When As for Ge in plane 3 (site 2, with 3 Ge and 1 Si as neighbours) at a contact of amorphous Ni0.50(Si,Ge)0.50 on Si0.5Ge0.5, sample 3 is calculated with HSE06+SOC, the dopant segregation energy referenced to the bulk is -0.96 eV and the electron barrier height shift is -0.432 eV. When B substituting for Si in plane 3 (site 2, 4 Si neighbors) at the a-Ti0.50Si0.50/Si interface, sample 10 is calculated with HSE06+SOC, the dopant segregation energy referenced to the bulk is -0.6 eV and the electron barrier height shift is 0.690 eV. When the In-doped a-Ti0.33(Si,Ge)0.67/Si0.5Ge0.5 contact (sample 4, dopant on Ge site 4 in plane 3, next to 1 Ti, 1 Ge and 3 Si) is calculated with r²SCAN (VASP, relaxed), the dopant segregation energy referenced to the bulk is -0.56 eV, the electron barrier height shift is 0.437 eV and the extra volume due to the impurity atom is 6.50 Å3. When the S dopant occupying the Ge position surrounded by 7 Ti and 2 Si within amorphous Ti0.62(Si,Ge)0.38 in contact with Si0.5Ge0.5 (site 6 of sample 4) is calculated with HSE06 (VASP, unrelaxed, k points: 2), the dopant segregation energy referenced to the bulk is -2.59 eV and the electron barrier height shift is -0.054 eV. We ran r²SCAN (our DFT code, on VASP's structure) on As for Si in plane 2 (site 3, with 1 Ti, 2 Ge and 2 Si as neighbours) at a contact of amorphous Ti0.62(Si,Ge)0.38 on Si0.5Ge0.5, sample 2 and found that its dopant segregation energy referenced to the bulk is -0.84 eV and its electron barrier height shift is -0.039 eV. When B substituting for Si in plane 3 (site 1, 4 Si neighbors) at the a-Ni0.50Si0.50/Si interface, sample 1 is calculated with r²SCAN (VASP, relaxed), the dopant segregation energy referenced to the bulk is -0.4 eV, the electron barrier height shift is 0.396 eV and the extra volume due to the impurity atom is -9.17 Å3. When the C-on-Si substitution with 7 Ti and 2 Si neighbours in the film of the a-Ti0.62Si0.38-on-Si contact (site 7, sample 1) is calculated with HSE06 (VASP, unrelaxed), the dopant segregation energy referenced to the bulk is -0.14 eV and the electron barrier height shift is 0.016 eV. When the Al-on-Si substitution with 6 Ti and 2 Si neighbours in the film of the a-Ti0.50Si0.50-on-Si contact (site 5, sample 6) is calculated with HSE06+SOC, the dopant segregation energy referenced to the bulk is -0.62 eV and the electron barrier height shift is 0.041 eV. We ran r²SCAN (VASP, relaxed, k points: 3) on Se for Si in the film (site 8, with 5 Ti and 3 Si as neighbours) at a contact of amorphous Ti0.50Si0.50 on Si, wide sample 9 and found that its dopant segregation energy referenced to the bulk is -1.50 eV, its electron barrier height shift is 0.001 eV and its extra volume due to the impurity atom is 10.1 Å3. We ran r²SCAN (VASP, relaxed) on the amorphous Ti0.50(Si,Ge)0.50 contact to Si0.5Ge0.5 with P replacing Ge in the film (wide sample 4, site 6, neighbouring atoms 5 Ti, 1 Ge and 1 Si) and found that its dopant segregation energy referenced to the bulk is -1.15 eV, its electron barrier height shift is 0.01 eV and its extra volume due to the impurity atom is 0.101 Å3. When a-Ti0.50(Si,Ge)0.50/Si0.5Ge0.5 (contact sample 4, dopant: Al on Ge, plane 5, site 3, NN: 1 Ge, 3 Si) is calculated with r²SCAN (VASP, relaxed), the dopant segregation energy referenced to the bulk is -0.22 eV, the electron barrier height shift is 0.760 eV and the extra volume due to the impurity atom is -1.16 Å3. We ran HSE06+SOC on S substituting for Si in plane 2 (site 1, 4 Si neighbors) at the a-Ti0.50Si0.50/Si interface, sample 19 and found that its dopant segregation energy referenced to the bulk is -2.37 eV and its electron barrier height shift is -0.360 eV. We ran HSE06+SOC on substitutional Sn on Si site 2 (3 Co and 4 Si neighbors) in layer 1 of the a-Co0.50Si0.50/Si interface (sample 1) and found that its dopant segregation energy referenced to the bulk is 0.08 eV and its electron barrier height shift is -0.03 eV. We ran HSE06 (VASP, unrelaxed, k points: 4) on substitutional B on Si site 3 (3 Co and 2 Si neighbors) in layer 1 of the a-Co0.50Si0.50/Si interface (sample 4) and found that its dopant segregation energy referenced to the bulk is -0.59 eV and its electron barrier height shift is 0.08 eV. When B substituting for Si in plane 3 (site 2, 4 Si neighbors) at the a-Hf0.50Si0.50/Si interface, sample 1 is calculated with HSE06+SOC, the dopant segregation energy referenced to the bulk is -0.83 eV and the electron barrier height shift is 0.685 eV. When an amorphous Ti0.62(Si,Ge)0.38 contact to Si0.5Ge0.5 with Sn substituting for Si in the film (site 1 of sample 3, neighbours: 4 Ti, 3 Ge) is calculated with HSE06 (VASP, unrelaxed, k points: 2, spin orbit: False), the dopant segregation energy referenced to the bulk is 0.35 eV and the electron barrier height shift is -0.007 eV. When Ga for Si in the film (site 5, with 6 Ti and 2 Si as neighbours) at a contact of amorphous Ti0.50Si0.50 on Si, sample 6 is calculated with HSE06+SOC, the dopant segregation energy referenced to the bulk is -0.63 eV and the electron barrier height shift is 0.013 eV. We ran HSE06+SOC on Sb substituting for Si in plane 4 (site 1, 4 Si neighbors) at the a-Ti0.50Si0.50/Si interface, sample 17 and found that its dopant segregation energy referenced to the bulk is -0.39 eV and its electron barrier height shift is -0.688 eV. We ran HSE06 (VASP, unrelaxed, datasets: semicore) on substitutional P on Si site 19, coordinated by 7 Ti and 2 Si, on the film side of the interface between Si and amorphous Ti0.50Si0.50 (wide sample 5) and found that its dopant segregation energy referenced to the bulk is -0.84 eV and its electron barrier height shift is -0.008 eV. We ran r²SCAN (VASP, unrelaxed, k points: 4) on a-Ti0.50(Si,Ge)0.50/Si0.5Ge0.5 (contact sample 1, dopant: Ga on Ge, plane 4, site 4, NN: 2 Ge, 2 Si) and found that its dopant segregation energy referenced to the bulk is -0.37 eV and its electron barrier height shift is 0.796 eV. When interstitial In in the amorphous film of an a-Mo0.33Si0.67/Si contact (site 2, 1 Mo and 7 Si neighbors, sample 3) is calculated with HSE06+SOC, the dopant segregation energy referenced to the bulk is -1.14 eV and the electron barrier height shift is -0.156 eV. We ran HSE06+SOC on the Se-doped a-Ti0.62(Si,Ge)0.38/Si0.5Ge0.5 contact (sample 3, dopant on Ge site 3 in plane 3, next to 1 Ti, 1 Ge and 2 Si) and found that its dopant segregation energy referenced to the bulk is -2.28 eV and its electron barrier height shift is -0.540 eV. When As substituting for Ge in plane 3 (site 1, 4 Ge neighbors) at the a-Ti0.50Ge0.50/Ge interface, sample 2 is calculated with r²SCAN (VASP, unrelaxed), the dopant segregation energy referenced to the bulk is -0.41 eV and the electron barrier height shift is -0.516 eV. When interstitial C in the amorphous film of an a-Ti0.33(Si,Ge)0.67/Si0.5Ge0.5 contact (site 2, coordinated by 1 Ti, sample 4) is calculated with HSE06+SOC, the dopant segregation energy referenced to the bulk is -0.75 eV and the electron barrier height shift is 0.059 eV.